Calculations on [CeCl(OH)(H2O)6]⁺(aq) (dodecahedral, doublet) with B3LYP-D4/C-PCM with 12 explicit outer waters yield a mean Ce–Cl bond distance of 2.970 angstrom, a ⟨r(Ce–OOH)⟩ of 2.356 angstrom, a Ce–water bond distance (avg.) of 2.630 angstrom, a nHB donated to outer-shell waters of 11 and a H-bond count with outer waters (solute as acceptor) of 8. Calculations on S substituting for one Rh atom in the first layer of the Rh(110) surface with rev-vdW-DF2 yield a z(S) − z(top atoms of clean surface) of -0.18 angstrom, an off-centre displacement of the sulfur atom of 0.41 angstrom, a nearest-neighbor S–Rh distance of 2.36 angstrom, an atoms-in-molecules (AIM) charge of sulfur of -0.32 e and a maximum host-atom displacement of 0.07 angstrom. With B3LYP-D4/C-PCM, we obtain for the second transition state in the aqueous cleavage of the Si-O bond of Si(OSiH3)F2-OSiH3 (a cluster model of SiO2) by acetic acid (3 further explicit waters, etchant at 1 mol/L, associative path; at this point: Si-O breaks and 2 H transfers) a Si–O(leaving group) distance of 2.283 angstrom and a magnitude of the imaginary wavenumber of 162 1/cm. Calculations on the reaction TiNF2* + H* → TiNF* + HF* on N/Ti-terminated TiN(100) with harmonic transition-state theory on RPBE//rev-vdW-DF2 (remark: freeing the products takes more than this barrier; a reactant or product has no intact minimum) yield a log₁₀(k1/s⁻¹), forward step, per site with θ = 1 for each adsorbed reactant, T = 200 °C of -8.8, a log₁₀(k1/s⁻¹), forward step, per site with θ = 1 for each adsorbed reactant, T = 300 °C of -4.9 and a log₁₀(k1/s⁻¹), forward step, per site with θ = 1 for each adsorbed reactant, T = 400 °C of -2.1. With ωB97M-V/C-PCM//B3LYP-D4, we obtain for the aqueous cleavage of the Si-O bond of Si(OH)3-OSi(OH)3 (a cluster model of SiO2) by HF with acetic acid (3 further explicit waters, etchant at 1 mol/L, its parts already together, associative path) (remark: this method missed its lab check) a largest free energy barrier at 25 °C measured from the reactants or any preceding minimum of 58.4 kJ/mol and a log10 of the Eyring rate constant per bond (s⁻¹) at 25 °C and 1 M preassociated etchant of 2.6. Calculations on Y on Al's site in alpha-Al2O3 in R-3c (charge +1, spin 1/2, about C1 symmetry, nucleus: Al with 6 O at 1.84 to 1.96 Å, 1.94 Å from the atom with the most spin) with r²SCAN on HSE06 geometries yield a quadrupole coupling constant CQ(²⁷Al) of 3.07 MHz and an atomic spin population (Voronoi partitioning) of -0.002 electrons. With DD-PBE0 on r²SCAN+rVV10 geometries, we obtain for perovskite SrTiO3 with 1 Al_Ti and 1 Nb_Ti substitutions in 8 formula units (lowest in energy of the configurations tested, no applied stress, space group Pm) (remark: not checked against measurements) a calculated bandgap of 3.42 eV. Calculations on an isolated pair of neutral He and Cu atoms (lowest electronic state found) with scalar-relativistic r²SCAN yield an energy of the HOMO with the atoms 1.2 Å apart of -4.12 eV, an energy of the HOMO with the atoms 1.3 Å apart of -4.21 eV, an energy of the HOMO with the atoms 1.4 Å apart of -4.30 eV, an energy of the HOMO with the atoms 1.5 Å apart of -4.40 eV, an energy of the HOMO with the atoms 1.6 Å apart of -4.49 eV and an energy of the HOMO with the atoms 1.8 Å apart of -4.67 eV. With ωB97X-D3(BJ), we obtain for gaseous ZnEt(OiPr)⁺ (doublet, cation of: ethyl(isopropoxo)zinc) a stockholder (Hirshfeld) charge on Zn of 0.64 e, a Hirshfeld charge on the ethyl group of -0.04 e, an OiPr Hirshfeld charge of 0.40 e, a Hirshfeld Nα − Nβ for the Zn atom of 0.03, a Hirshfeld spin population on the ethyl ligand of -0.01 and a Hirshfeld spin population on the isopropoxide ligand of 0.98. With ωB97M-V//ωB97X-D3(BJ), we obtain for the gas-phase dissociative electron attachment e⁻ + VH2 → VH⁻ + H (remark: not checked against measurements) a thermodynamic threshold energy at 0 K of 1.98 eV. With HSE06, we obtain for Pd_Zr in monoclinic zirconium oxide in P2_1/c, #14 (energetically preferred configuration in each charge state) (remark: not checked against measurements) a relaxation volume at charge -2, Fermi level at the top of the valence band of 4.2 Å^3, a relaxation volume (charge state -2, electron reservoir at the CBM) of 5.3 Å^3, a strain derivative of the defect formation energy, dE_f/dε, for biaxial tension in the (001) plane, q = -2, EF at the VBM of -217 meV/% and a dE^f/dε under [100] uniaxial tension, charge state -2, EF = EV of -68 meV/%. With rev-vdW-DF2, we obtain for the reaction H2O* + O* → 2 OH* on Ru(0001) precovered with 9.8 CO per nm² (A = 1.02 nm²) an O-H bond length in the transition state (breaking bond) of 1.42 angstrom, a dTS(H-O), forming bond of 1.09 angstrom, a TS imaginary mode frequency with a frozen slab (absolute value) of 196 1/cm, a net atomic Bader charges summed over the adsorbate in the transition state of -0.82 e and an E_ZPE(TS) − E_ZPE(IS) of -0.10 eV. Calculations on Cu3Au-type ScIr3 with HSE06 (remark: not checked against measurements) yield a ρ₀ × λ, isotropic constant electron mean free path of 7.24 ×10⁻¹⁶ Ω m². With LDA, we obtain for an SnS-type monolayer of SnTe (relaxed from a polar start) (remark: not checked against measurements; it has no polar well) an Ev vs. top-surface vacuum level of -4.096 eV and an E_CBM − E_vac (top side) of -3.594 eV. Calculations on the ligand transfer F* + HCl → Cl* + HF, which hands Cl to a top Al atom (originally bonded to 5 F) on α-AlF3(11-20) (1.39 nm² cell) with r²SCAN+rVV10 (remark: not checked against measurements) yield an adsorption energy E_ads prior to reaction, with negative values for exothermic adsorption of -0.85 eV, a ΔE (separated reactants → separated products) of 0.27 eV, an energy of the adsorbed product state with respect to the separated reactants of -1.03 eV and a desorption energy of the volatile product of 1.31 eV. Calculations on the 180° domain wall on the (11-20) plane in wurtzite BN (armchair IDB, ε11 = ε22 = -2% (3 = polar axis)) with HSE06 on r²SCAN+rVV10 geometries (remark: not checked against measurements) yield a wall energy of 1036.9 mJ/m² and an energy barrier for domain-wall motion by one step, per unit area of 1055.9 mJ/m².